First-principles data

α-cristobalite SiO2(101) at a hydroxyl coverage of 4.9 nm⁻² (one OH per silanol Si), reaction O-WF5* + tBuOH → O-WF4(OtBu)* + HF (co-reactant's ligand exchange; following O-H* + WF6 → O-WF5* + HF; the grafted W is bonded to one O of the surface), lateral cell size 1.63 nm² by transition-state theory on HSE06-D3(BJ)//r2SCAN+rVV10 (remark: r2SCAN+rVV10 missed its lab check on barriers; a higher saddle may lie on the way) => log10 of the rate constant of crossing the barrier in s⁻¹ (from the adsorbed state, 100 °C) -3.7, log10 of the rate constant of crossing the barrier in s⁻¹ (from the adsorbed state, 200 °C) -0.4, log10 of the rate constant of crossing the barrier in s⁻¹ (from the adsorbed state, 300 °C) 1.7, log10 of the rate constant of crossing the barrier in s⁻¹ (from the adsorbed state, 400 °C) 3.3